DFT results

When BaSnO₃ (perovskite) ((001) film at +2% biaxial strain, space group Fmmm, pseudocubic axes a ≤ b) is calculated with DFT (PBEsol) (remark: the same calculation in r2SCAN+rVV10 missed its lab check; its symmetry isn't settled; the gap is narrow, which makes responses unsure; r2SCAN+rVV10 missed a lab check of how strain shifts anatase's soft mode), the soft-mode fraction of the ionic dielectric constant along a is 0.35, the fraction of the b-axis ionic permittivity due to the soft mode is 0.39 and the ratio of the soft-mode dielectric strength to the ionic permittivity along c is 0.43.